Computed values

Formula  Case  Theory  Remark  Isotropic hyperfine parameter A_iso of ¹⁴N [MHz]  Axial part b of the ¹⁴N hyperfine interaction (A∥ = a_iso + 2b) [MHz]
w-AlN  defect pair of a vacancy on the N sublattice and Al-site Hf, charge -1, spin 1/2, about C1 symmetry, nucleus: N with 4 Al at 1.87 to 1.96 Å, 3.53 Å from the atom with the most spin, mean of 2 alike  r2SCAN on HSE06 geometries  in a test radical the isotropic part was over 25% off the all-electron value  26.9  2.67